Formula  Space group  Case  Functional  Remark  Highest-frequency Γ mode without LO–TO splitting [1/cm]
MgCs2I3Cl  Immm, #71  -  PET-MAD-S 1.6 (machine-learned potential)  without LO-TO splitting  177
Au2CdF8  C2/m, #12  -  r2SCAN+rVV10  without LO-TO splitting  602
SrMgPd2  R-3m  -  DFT-HSE06  without LO-TO splitting  271
SnAg2Au  P4/mmm, #123  -  DFT-PBEsol  without LO-TO splitting  149
α-ThSi2-type LaSi2  -  -  GAM  doubtful: it relaxed to a cell whose proportions differ from the given one's by over 8%; without LO-TO splitting  448
CaZrPt2Al  I-4m2  -  PET-OMAD-S (machine-learned potential)  without LO-TO splitting  302
IrV8  I4/mmm, #139  -  SevenNet-l3i5 (machine-learned potential)  without LO-TO splitting  268
PbZnBeTe3  Cc, #9  -  DFT-PBEsol  without LO-TO splitting  456
NbV4B4  I4/m, #87  with the lattice vectors of V4NbC4  DFT-r2SCAN  without LO-TO splitting  743
In5PSb4  R3m, #160  -  PET-OMat-S (machine-learned potential)  without LO-TO splitting  281
In2Y6Ga3Si  I4mm  -  DFT-PBEsol  without LO-TO splitting  252
Ga2ZnSiAs4  I-42m, #121  under biaxial strain of -2% in the (100) plane  HISS  without LO-TO splitting  423
Zn4In3Pd  P4/mmm, #123  -  PET-OMAD-S (machine-learned potential)  doubtful: it relaxed to a cell whose proportions differ from the given one's by over 8%; without LO-TO splitting  168
LaAu2Ge2  I4/mmm  -  HSEsol  without LO-TO splitting  261
B4P2AsSb  P3m1, #156  -  DFT-r2SCAN  without LO-TO splitting  781
NaBa4CuC2O10  I-42m  at 12 GPa  DFT-PBEsol  without LO-TO splitting  1480
AuAgN4Te2  P-1, #2  +1.5% [010] uniaxial strain  HSE06+D3  without LO-TO splitting  2547
Pd2VHfSi4  P4/mmm, #123  -  N12  without LO-TO splitting  342
Mn7S3Te4  Imm2  on the lattice of Zn7S3Te4  DFT-PBEsol  without LO-TO splitting  324
La2Ir2Ni  Immm  -  PET-OMat-S (machine-learned potential)  without LO-TO splitting  225
SiTe2  P2_1/c, #14  -  rVV10  without LO-TO splitting  365
SnGe2Si2  Imm2  -  DFT-r2SCAN  without LO-TO splitting  452
Sr2SiS4  P21/m  -  DFT-HSE06  without LO-TO splitting  554
In2RbCsI6  Cm, #8  -  DFT-r2SCAN  without LO-TO splitting  201